Calculated properties

## Hf4ZrCu (P4/mmm), (110) surface, 8.8 Å film
PBEsol results
N(E) within ~0.2 eV of E_F: 1.326 states/eV per atom

## Ca2ZnGa6 (C2/m)
HSE06 results
N(E) within ~0.2 eV of E_F: 0.275 states/eV per atom

## LaScSe2 (R-3m), (11-20) slab, 4.0 Å film
HSE12s results
remark: doubtful
N(E) within ~0.2 eV of E_F: 0.653 states/eV per atom

## Ag7Cu3 (P4mm), (110) surface, 6.0 Å film
LDA results
remark: doubtful
N(E) within ~0.2 eV of E_F: 0.305 states/eV per atom